Simulation summary

EuHgPb (space group P63mc) by r²SCAN => magnetic moment per atom 0.00 μB/atom
CaLaFe2O6 (space group R-3, #148) by r2SCAN+U (remark: the magnetic order is undecided) => magnetic moment per atom 0.40 μB/atom